Simulation summary

| Crystal | Case | Functional | Remark | Integrated IR absorption intensity per cell, polarised along the surface normal [km/mol] |
|---|---|---|---|---|
| amorphous SiO2 with 4.1 OH per nm² | band of the Si-O stretch of OH bonded to Si (mixed with the bend of OH bonded to Si; motion of the slab's own bonds; the higher in wavenumber of 2 such; one mode per cell) at the reacting site before the step O-H* + SiMe3(OEt) → O-SiMe2(OEt)* + CH4, 1.5 nm² cell | rev-vdW-DF2 | not checked against measurements; one small patch, and a learned potential made the glass | 0.0 |